Simulation summary

## Co₇Sn (#225)
OFR2 results
formation energy per atom: 0.14 eV per atom

## Sr2ZnBN3 (P4/mmm)
BEEF-vdW results
formation energy per atom: -0.59 eV per atom

## HfZrS2Se2 (P2/m)
HSE06+D3(BJ) results
remark: doubtful: it includes the strain energy of another functional's geometry
formation energy per atom: -1.69 eV per atom

## Ni₃Au₄ (#139)
GGA-PBEsol results
formation energy per atom: 0.06 eV per atom

## La₃GeN₂ (#139)
GGA-PBEsol results
formation energy per atom: -1.07 eV per atom

## Ta2AgO6 (P-1)
r²SCAN results
remark: doubtful: it includes the strain energy of another functional's geometry
formation energy per atom: -2.40 eV per atom

## MgLa₂Cu₃Al₄ (#115)
GGA-PBEsol results
formation energy per atom: -0.32 eV per atom

## Pd4Cu3Pb (I4/mmm)
GGA-PBEsol results
formation energy per atom: -0.17 eV per atom

## K₃BrI₂ (#44)
HSE results
remark: doubtful: it includes the strain energy of another functional's geometry
formation energy per atom: -1.66 eV per atom

## Rb₄NaInLi₂Te₄ (#121)
PET-OMat-S (machine-learned potential) results
formation energy per atom: -0.89 eV per atom

## CoRh₃P₄S₄ (#146)
rSCAN results
remark: doubtful: it includes the strain energy of another functional's geometry
formation energy per atom: -0.77 eV per atom

## TlInF₂ (#38)
r²SCAN results
formation energy per atom: -1.85 eV per atom

## Ag2InGa4 (C2/m)
r²SCAN results
remark: doubtful: it includes the strain energy of another functional's geometry
formation energy per atom: 0.10 eV per atom

## Li₂BaGeO₄ (#121)
r²SCAN results
formation energy per atom: -2.42 eV per atom

## LaCoSi₂ (#63)
PET-OMat-S (machine-learned potential) results
formation energy per atom: -0.73 eV per atom

## Sr4CuAuAs2 (I4mm)
SevenNet-l3i5 (machine-learned potential) results
formation energy per atom: -0.79 eV per atom